DFT results

| Compound | Space group | Case | Method | Result |
|---|---|---|---|---|
| ordered Sn0.5Ge0.5S2 | P-421m | - | PBE | volume 22.9 Å³ per atom |
| Y2Bi2Se3Te3 | Cm | - | PBE+D3(BJ) | hole mass (harmonic mean over directions) 0.377 m_e |
| MgZnO2 | P3m1 | P3m1 order with 50% unlike pairs | PBE | energy relative to the P3m1 order with 33% unlike pairs -2.435 meV/atom |
| Ba2AuVO6 | I4/mmm | - | PBE+U | energy of formation -2.21 eV per atom |